Crystal; System; Method; Remark; Segregation energy from a substitutional site in bulk Al3Sc (negative if bound) (most stable site) [eV]
Cl replacing Sc at the coincidence-site interface joining the (111) face of Al3Sc to the N-terminated (000-1) face of wurtzite AlN; 1 solute per 1.16 nm², 4:13 surface unit cell match, twist angle 13.9°, AlN strain 3.2% and 3.2%; RPBE; "not checked against measurements; an idealized interface, with no sites tried inside the AlN; the solute relaxes over 1 Å off that site"; -2.44
Mn substituting for Sc at the Al3Sc(111)/Ti-terminated TiN(111) coincidence interface; 1 solute per 0.87 nm², 1:4 surface unit cell match, twist angle 0°, TiN strain -3.4% and -3.4%; RPBE; "not checked against measurements; an idealized interface, with no sites tried inside the TiN"; -0.76